According to DFT (r2SCAN), interstitial O next to interstitial O in hexagonal La2O3 in P-3m1 (charge -2, at a 6-fold site of O, C1 symmetry, local vibrational mode: the 4th highest of 6) (remark: its lab check passed, but had no case like this; may lie within the host's longitudinal optical band) has a harmonic frequency ω of 576 cm-1 and a harmonic mode frequency ω (¹⁸O/¹⁸O defect instead of ¹⁶O/¹⁶O) of 573 cm-1.
At the hybrid DFT (HSE06) level, O on N's site next to interstitial H in beta-Si3N4 in P63/m (on the N site with 3 Si neighbours at a mean 1.73 Å, net spin 0 μB at charge +2 and 1 μB at charge +1) (remark: one charge is never the lowest (negative U); the pair isn't bound at some charges; the carrier changes its orbital on the way; from an extrapolated curve; such barriers missed their lab check, and real ones can be far lower) shows a classical electron trapping barrier from configuration-coordinate potential energy curves, defect charge +2 before capture of 0.01 eV, a Marcus barrier height for electron trapping at the defect with charge +2 of 0.01 eV and a Marcus barrier height for hole trapping at the defect with charge +1 of 0.54 eV.
According to r²SCAN+rVV10, a 6-atom Al cluster on bare GaN(10-10) (lowest form found, unreacted with the surface) (remark: this method missed its lab check; the intact adatom is only metastable; a larger cell may hold a lower, longer shape; the flat form isn't level) has a per-atom dissociation energy of the supported cluster into isolated adatoms of 0.66 eV and a ΔE for detaching one adatom to infinite separation on the surface of 0.73 eV.
At the r²SCAN+rVV10 on rescaled PBEsol geometries level, the B step (close-packed, with a triangular microfacet) on the Ti-ended (111) surface of TiN in Fm-3m (unreconstructed, one layer high, from the vicinal (332) surface with terraces 13.8 Å wide, second lowest-energy edge termination in PBEsol at midway chemical potentials, whose least coordinated atom is Ti with 2 neighbours, with 0.33 fewer N atoms per period than the crystal and its terraces would have) (remark: this method missed its lab check; run without spin, though a magnetic state lies lower; the unreconstructed terrace may be unstable against steps) shows an E_step per period (μ halfway between the pure-element limits) of 873 meV, a step line energy at the midpoint of the chemical potential range bounded by the pure elements of 291.7 meV/Å, a titanium-rich step-edge formation energy per repeat (μ_Ti at its pure-element value) of 192 meV and a nitrogen-rich step-edge formation energy per repeat (μ_N at its pure-element value) of 1555 meV.
At the ωB97M-V/SMD//B3LYP-D4 level, the aqueous reaction Si(NH2)F2-N(SiH3)2 + H2PO4⁻ (Si–N scission, SiN_x cluster model) (3 further explicit waters, etchant at 1 mol/L, associative path) (remark: this method missed its lab check) shows a Gibbs free energy of association of the separated reactants into the reactant complex at 25 °C of 21.8 kJ/mol, a Gibbs energy change from the separated reactants to the first intermediate (adduct) at 25 °C of -2.8 kJ/mol, a G_rel of the 2nd TS (2 H transfers, T = 25 °C, zero at isolated reactants) of 9.2 kJ/mol, a second-intermediate free energy referenced to the free reactants (adduct, 25 °C) of -28.3 kJ/mol, a Gibbs free energy of TS3 (Si-O bond formation) relative to the separated reactants at 25 °C of -9.7 kJ/mol and a Gibbs free energy of the third intermediate (adduct) relative to the separated reactants at 25 °C of -30.8 kJ/mol.
According to optB88-vdW//rev-vdW-DF2, C2H5 adsorbed on Ru(0001) precovered with 0.6 cymene per nm² (1.59 nm² cell, cymene: p-cymene) (remark: the same calculation in rev-vdW-DF2 missed its lab check on clean surfaces) has a ΔE_form (ref. CH4(g) and H2(g)) of 0.89 eV.
At the ωB97X-D3(BJ) level, the pre-reaction complex of the gas-phase protolysis InCl2F + HCl → InCl3 + HF (singlet) shows a hydrogen–fluorine distance for the bond that the reaction forms of 1.90 Å and a H–F Mayer BO (bond made in the reaction) of 0.05.
According to DFT (r2SCAN), an O atom (bonded to 4 Zn; 3.33 Å from the defect) at an O vacancy (charge +2; the missing O was bonded to 1 In, 1 Ga and 2 Zn; nearest metals Ga at 2.2 Å, Zn at 2.2 Å, Zn at 2.3 Å, In at 2.5 Å and Zn at 2.9 Å) in amorphous mixed oxide of indium, gallium and zinc in the atomic proportions 1:3:6 (remark: not checked against measurements; a learned potential made the glass; without the cell's charged background, about 0.2 eV higher per unit of positive charge; with the core hole its sign may differ) has an initial-state contribution to the O 1s binding energy shift from the average over O atoms in the defect-free film of -0.13 eV and an initial-state chemical shift of the O 1s XPS binding energy from the same atom's defect-free value of 0.18 eV.
At the r²SCAN on HSE06 geometries level, Sc on Al's site next to Ti on Al's site in wurtzite AlN in P63mc (charge 0, spin 1/2, about Cs symmetry, nucleus: Al with 4 N at 1.88 to 1.91 Å, 2.98 Å from the atom with the most spin, mean of 2 alike) shows a net spin within the atom's Voronoi cell of 0.003 electrons.
According to DFT (LDA), a bilayer of ZrSSe (S-Zr-Se from the bottom) on GaSe midway between AbbA BaC and AbbA CbA stacking (sites lettered from the bottom, anions in capitals, strained to a common lattice) (remark: not checked against measurements) has a relative energy ΔE referenced to AbbA BaC stacking of 2.69 meV per unit cell, an interlayer distance between facing atomic planes of 3.063 Å and an electrostatic potential jump from the vacuum below to the vacuum above of -178.5 mV.
At the DD-PBE0 on HSE06 geometries level, the Ca_Hf-Li_i associate in monoclinic hafnium dioxide (charge 0, spin 1/2, about C1 symmetry, nucleus: O with 3 Hf at 2.11 to 2.15 Å and 1 O at 2.29 Å, 2.29 Å from the atom with the most spin) (remark: this charge is never the stable one) shows a ¹⁷O isotropic hyperfine coupling constant of -54.3 MHz, an axial component of the ¹⁷O hyperfine tensor, (A∥ − A_iso)/2 of -62.7 MHz, an oxygen-17 quadrupole coupling constant (QCC) of -6.17 MHz and a net spin within the atom's Voronoi cell of 0.385 electrons.
At the r²SCAN ΔSCF on r²SCAN+rVV10 geometries level, an F atom (bonded to Mo; F-Mo 1.83 Å; one of 2 alike) of intact adsorbed MoF6 on hydroxyl-covered β-Ga2O3(010) slab with 5.8 terminal and 5.8 bridging OH per nm² of surface (coverage 0.73 per nm²) (remark: its lab check passed, but had no case like this; at best metastable, as a reacted form is lower; a bond of the surface opens; less sure, as electrons probably drifted into a level that the hole pulls down) shows a F 1s core-level binding energy (CLBE, from the surface's pre-adsorption vacuum level, aligned to one measured peak) of 690.66 eV.
At the rev-vdW-DF2 level, the reaction Ru(dmbd)(CO)* → Ru(CO)* + dmbd* on Al/Ru-terminated RuAl(110) (dmbd: 2,3-dimethylbutadiene) (remark: this method missed its lab check; close to its periodic image, so may depend on the cell's size) shows a barrier height from the adsorbed reactant to the transition state of 1.00 eV.
According to hybrid DFT (HSE06), the Zr_Si-K_i associate in α-quartz silicon dioxide (charge 0, spin 1/2, about C1 symmetry, nucleus: Zr with 4 O at 1.98 to 2.03 Å, part of the defect and with the most spin) (remark: hardly checked against measurements for such a metal; this charge is never the stable one; much of the isotropic part may be the PAW potential's error; the isotropic part is numerically unsure by about 3 MHz; the orbital term is left out, and may be large; the isotropic part lacks core polarization) has a smallest-magnitude principal value of the ⁹¹Zr hyperfine tensor of -345 MHz, a ⁹¹Zr hyperfine interaction tensor eigenvalue of second-largest magnitude of -352 MHz and a largest-magnitude principal value of the ⁹¹Zr hyperfine tensor of -369 MHz.
According to HSE06 on r²SCAN geometries, an In atom (neighbours O at 2.13, 2.17, 2.19, 2.29, 2.35 and 2.44 Å; nearest metal Zn at 3.07 Å; 3.6 Å from the defect) at an O vacancy holding one H (charge 0; as H on metal; the missing O was bonded to 1 In, 1 Ga and 2 Zn; nearest metals Zn at 1.8 Å, Ga at 1.9 Å, Zn at 2.1 Å, In at 2.6 Å and Zn at 3.3 Å) in amorphous mixed oxide of indium, gallium and zinc in the atomic proportions 4:2:3 (remark: a learned potential made the glass; it may ionize in a larger cell; this form is never the stable one in HSE06) has a s-projected atomic spin population (PAW sphere) of 0.007 electrons, a n_p↑ − n_p↓ within the atomic PAW sphere of 0.001 electrons and a d spin density integrated over the atom's PAW sphere of 0.000 electrons.
At the r²SCAN molecular dynamics level, the recoil ejection of Cu from the surface of initially clean Cu(100) with 7.9 Cl atoms added per nm² (kick along the outward normal to the Cu atom, which has 8 Cu-Cu and 2 Cu-Cl bonds to the surface and lies 1.66 Å below the highest atom, 1.01 nm² cell at 0 K) (remark: this method missed its lab check on differences between elements' cohesive energies; the fragment may still share charge with the slab where its flight was stopped; it passes close to another atom; from the kinematics of one elastic head-on hit from behind, so not a sputtering threshold) shows a minimum He ion energy needed to transfer the threshold recoil energy of 27.7 eV, a minimum Ne ion energy needed to transfer the threshold recoil energy of 8.43 eV, a minimum Ar ion energy needed to transfer the threshold recoil energy of 6.51 eV, a minimum Kr ion energy needed to transfer the threshold recoil energy of 6.29 eV, a minimum Xe ion energy needed to transfer the threshold recoil energy of 7.02 eV and a lowest primary electron energy able to impart the threshold recoil of 155 keV.
At the r²SCAN-D4//rev-vdW-DF2 level, solid Mg(C5Me5)(C2H12B2N)(thf) (C2H12B2N has SMILES [BH3-][N+]([BH3-])(C)C) (molecular crystal, space group P21/c, 4 formula units per primitive cell) (remark: the same calculation in rev-vdW-DF2 missed its lab check on differences between like compounds; melting and decomposition are ignored; this method overstates metal-organics' vapor pressures, on average over tenfold) shows a log₁₀[p_vap(25 °C)/Pa] of -2.2, a log₁₀[p_vap(125 °C)/Pa] of 2.8, a log₁₀[p_vap(175 °C)/Pa] of 4.4, a log₁₀[p_vap(225 °C)/Pa] of 5.7 and a subl. temp. (VP = 1 mmHg) of 381 K.
According to TASK on r²SCAN geometries, ZnO:Tl (P63mc, [Tl] = 2.6×10²¹ cm⁻³, 6.25% of Zn sites) (periodic array of neutral dopants, at the undoped r2SCAN lattice, no spin-orbit coupling) (remark: not checked against measurements; its carriers are neither clearly free nor bound) has an E_V(doped) − E_V(undoped) with the host cores aligned of 0.026 eV, an unfolded weight at the valence band edge E_v of 88 %, a percentage contribution of thallium to the valence band maximum (VBM) of 0.4 % and a VBM spin splitting (minority − majority) of 0.026 eV.
At the DD-PBE0 on HSE06 geometries level, the Al_Si-O_N associate in sinoite (disilicon dinitride oxide) (charge +1, spin 1/2, about C1 symmetry) shows a summed spin population Σρ(Al) of -0.01 electrons, a summed spin population Σρ(N) of 0.94 electrons, a summed spin population Σρ(O) of 0.07 electrons and a summed spin population Σρ(Si) of -0.01 electrons.
At the r²SCAN+rVV10 level, a ZrS2 monolayer on a polar single-layer CuBiP2S6 substrate (√3×√3 on 1×1 cells, rotated by 30°, the polar layer strained to fit, as the polar layer's dipole switches from away from ZrS2 to toward it) (remark: not checked against measurements) shows an energy change ΔE of -1.63 meV/Å², a change in the electric potential rise from the lower to the upper vacuum region of 0.641 V, a variation of the valence band offset (VBO), taken as the edge of ZrS2 minus that of the polar layer of -0.325 eV, a change in conduction band offset (ZrS2 CBM minus polar-layer CBM) of -0.384 eV and a Δ[⟨φ⟩(ZrS2 atoms) − ⟨φ⟩(polar-layer atoms)] of 0.367 V.
According to DFT (r2SCAN), polar orthorhombic (Pca21) HfO2 with Sc on 12.5% of the cation sites and compensating vacancies on 3.12% of the O sites ((111) film at -2% biaxial strain, one quasi-random Hf28Sc4O62 cell, uniform polarization reversal with oxygen crossing the cation planes, through Pbcm) (remark: not checked against measurements; includes an atom's hop to another site) has a switching barrier E_b of 174.4 meV per formula unit, a relative energy of the reversed state (initial state = 0, dopants not redistributed) of 7.4 meV per formula unit and a spontaneous polarisation along c, taken as half the switched charge of 72.6 μC cm⁻².
At the PBEsol ΔSCF on r²SCAN+rVV10 geometries level, a C atom (in a molecule with no bond to the surface; bonded to 2 H, C and Ru; one of 2 alike) of intact adsorbed (2,4-dimethylpentadienyl)(ethylcyclopentadienyl)ruthenium on amorphous Al2O3 with 7.2 OH per nm² (coverage 0.90 per nm²) (remark: its lab check passed, but had no case like this; one small patch, and a learned potential made the glass; the surface is metastable, as it has a lower form) shows a C 1s core-level binding energy (CLBE, from the surface's pre-adsorption vacuum level, aligned to one measured peak) of 288.86 eV.
According to LAK on r²SCAN geometries, an O atom (bonded to 3 In at 2.04 to 2.12 Å) (the lower in coupling of 2 such) in amorphous indium-zinc oxide (2:1 In:Zn) (defect-free, quenched sample 3) (remark: such values missed their lab check; a learned potential made the glass) has an electric quadrupole coupling constant C_Q of the O-17 nucleus of 1.39 MHz.
According to binary-encounter-Bethe (BEB) theory on G0W0 levels//ωB97X-D3(BJ), gaseous GeF3(OH) (name: trifluoro(hydroxy)germane) (remark: this method missed its lab check) has a total electron ionization (EI) cross-section maximum of 7.72 Å².